{"compound": "C at an interstitial site of the Σ5 (210)[001] symmetrical tilt boundary in CsCl-structured NiAl", "system": "one solute atom per 0.73 nm²", "method": "PBEsol", "remark": "not checked against measurements", "energy of the solute at its most stable segregation site minus that at an interstitial site in bulk NiAl [eV]": -1.86}